Computed values

formula; case; method; remark; result
Al-site Ru at the commensurate Al3Sc(111)/TiN(111) heterointerface, Ti-terminated on the TiN side; 1 solute per 0.87 nm², 1:4 surface unit cell match, twist angle 0°, TiN strain -3.4% and -3.4%; DFT-r2SCAN; "not checked against measurements; an idealized interface, with no sites tried inside the TiN"; segregation energy from a substitutional site in bulk Al3Sc (negative if bound) (most stable site) 0.27 eV
Mo substituting for Al at the coincidence interface of Al3Sc(111) with N-terminated WC-type TaN(0001); substitution at the most open Al site, coverage one solute per 0.87 nm², 1 and 4 surface cells matched, relative rotation 0°, TaN strained -1.6% and -1.6%; DFT-r2SCAN; "not checked against measurements; an idealized interface, with no sites tried inside the TaN; a lower, rearranged form isn't counted"; segregation energy from a substitutional site in bulk Al3Sc (negative if bound) -0.22 eV
Cu_Sc at the CSL interface between Al3Sc(111) and 3C-SiC(111) with Si termination of the 3C-SiC; 1 solute per 1.16 nm², 4:13 surface unit cell match, twist angle 13.9°, SiC strain 4.1% and 4.1%; DFT-r2SCAN; "not checked against measurements; an idealized interface, with no sites tried inside the SiC"; segregation energy from a substitutional site in bulk Al3Sc (negative if bound) (most stable site) -1.53 eV
Zn substituting for Sc at the Σ5 (310)[001] symmetric tilt grain boundary in L12 Al3Sc; substituting for Sc 1.9 Å from the boundary plane, one solute atom per 1.06 nm²; DFT-r2SCAN; not checked against measurements; segregation energy from a substitutional site in bulk Al3Sc (negative if bound) -0.67 eV
molybdenum substituted for aluminum at the coincidence-site-lattice (CSL) interface of Al3Sc(111) and Ru(0001); solute on the most open Al site, interfacial coverage 1 atom / 0.87 nm², surface cells matched 3:13, rotation 16.1°, Ru strained 2.7% and 2.7%; DFT-r2SCAN; "not checked against measurements; an idealized interface, with no sites tried inside the Ru"; segregation energy from a substitutional site in bulk Al3Sc (negative if bound) 0.12 eV